Calculated properties

Crystal	System	Method	Remark	Shortest distance from the molecule's O to the surface's H [Å]	Shortest distance from the molecule's Mo to the surface's N [Å]	Height of the precursor's Mo above the undisturbed layer's top heavy atom [Å]	Net Bader charge of the adsorbed molecule [e]
NH₂/NH-terminated amorphous Si₃N₄ (4.3 NH₂/nm², 4.3 NH/nm²)	MoO2Cl2 adsorbed on a full inhibitor layer of CF3C2H4SH (bound by CF3C2H4SH + NH2* → C3H4SF3* + NH3; 3.4 per nm²), less one molecule per cell,, cell footprint 1.16 nm²	r2SCAN+rVV10	one patch of a glass that a learned potential made; the reference layer relaxed to a lower form; the slab has a lower form	2.02	2.36	-2.1	-0.16